## bare TiN(100) slab, MoO2Cl2 adsorbed on a full inhibitor layer of methanethiol (bound by MeSH → CH3S* + ½ H2; 6.2 per nm²), 1.78 nm² surface unit cell
r2SCAN+rVV10 results
remark: it binds more strongly between the inhibitors; its electronic state is in doubt
minimum interatomic distance between O of the adsorbed molecule and H of the inhibitor layer: 2.37 Å
precursor Mo height above the top non-hydrogen atom of the undisturbed layer: 2.4 Å
total Bader charge of the adsorbed molecule: -0.36 e

## amorphous MoO₃ surface bearing 4.1 OH groups per square nanometer, a model of the native oxide on Mo metal, reaction Ru(EtCp)(dmpd) → RuC14H20* (in which its Ru-C bond parts; Ru(EtCp)(dmpd) = (2,4-dimethylpentadienyl)(ethylcyclopentadienyl)ruthenium), surface cell area 1.46 nm², p = 10 Pa
transition-state theory on HSE06-D3(BJ)//r2SCAN+rVV10 results
remark: r2SCAN+rVV10 missed its lab check on sticking probabilities; a spin crossing wasn't calculated; an approximate top, which may be no true saddle; an electron probably moves on adsorption; its electronic state is in doubt; one patch of a glass that a learned potential made; the adsorbed molecule is an ion; the path was followed in a higher electronic state; the product can fall back, so it assumes a further step that takes 1 s; with estimated vibrations
log10 of the net rate per site in s⁻¹ at 150 °C, ignoring competing reactions: -3.0
log10 of the net rate per site in s⁻¹ at 250 °C, ignoring competing reactions: -2.5
log10 of the net rate per site in s⁻¹ at 350 °C, ignoring competing reactions: -2.3
log10 of the net rate per site in s⁻¹ at 450 °C, ignoring competing reactions: -2.7